Calculated properties

With TM, we obtain for triclinic FeGaN₈ (space group P1̄) (remark: doubtful: it includes the strain energy of another functional's geometry) an energy of mixing from FeN4 and GaN4 in the P-1 structure of 116.0 meV/atom.